DFT results

When Sm-doped tetragonal (P42/nmc) HfO2 with Sm on 6.25% of cation sites and compensating vacancies on 1.56% of O sites (unstressed, disorder represented by a single Hf30Sm2O63 quasirandom cell) is calculated with HSE06 (remark: not checked against measurements; the tetragonal cell is distorted, and is tetragonal only on average; 4f levels left out), the theoretical band gap (counting any defect levels) is 6.12 eV.